Simulation summary

ordered Rb2Se0.5Te0.5 (#166), (11-20) slab, t_film = 11.6 Å | PBEsol | ionization potential: 3.50 eV